formula; case; theory; remark; thermochemical onset at 0 K [eV]
gas-phase dissociative ionization e⁻ + PtMe2(cod) → PtMe(cod) + CH3⁺ + 2 e⁻; cod: 1,5-cyclooctadiene; B2GP-PLYP-D3(BJ)//ωB97X-D3(BJ); not checked against measurements; 12.85
THF-loss channel leading to GaH3⁻ in gas-phase DEA to GaH3·THF; thf: tetrahydrofuran; r2SCAN-D4//ωB97X-D3(BJ); not checked against measurements; 0.29
the gas-phase dissociative electron attachment e⁻ + IrH2F → IrHF⁻ + H; -; PBE0-D3(BJ)//ωB97X-D3(BJ); not checked against measurements; 0.57
CBr2I⁻ formation by electron attachment to gas-phase CFBr2I with loss of a neutral fluorine atom; -; PBE0-D3(BJ)//ωB97X-D3(BJ); not checked against measurements; 1.99